Simulation summary

the AgSn₂Se₃ (130) surface (C2/m, #12) was studied in r2SCAN+rVV10, where its work function φ equals 4.56 eV. the Hf₃ZrN₂ (101̄) surface (C2/m, #12) was studied in DFT (r2SCAN), where its work function φ equals 3.93 eV. Within r2SCAN+rVV10, the Ti₃BeP₂ (013) surface (Pnma, #62) is found to have a work function φ of 4.19 eV. Within DFT (r2SCAN), the BaFe₂Al₉ (112̄0) surface (P6/mmm, #191) is found to have a work function φ of 3.90 eV. Experimentally, Ti (P63/mmc) has a work function of 4.33 eV (clean surface in vacuum). Within r2SCAN+rVV10, the alpha-Ti (101̄1) surface is found to have a work function φ of 4.09 eV. The (100) surface of half-Heusler MgNiBi (F-43m) (no spin) was studied in DFT (r2SCAN), where its work function φ equals 4.06 eV. the Fe₅Zn₄ (110) surface (I4/mmm, #139) was studied in DFT (r2SCAN), where its work function φ equals 4.16 eV. Within DFT (r2SCAN), the LaMnO₃ (121) surface (Pnma, #62) is found to have a work function φ of 4.25 eV.